Q: What does GGA-PBEsol give for the Σ3 (111)[1-10] symmetric tilt CSL boundary in CsCl-type RhAl with Rh substituted by Zr (one solute per 0.61 nm² of boundary area) (remark: not checked against measurements)?
A: The segregation energy from a substitutional site in bulk RhAl (negative if bound) (most stable site) is -2.29 eV.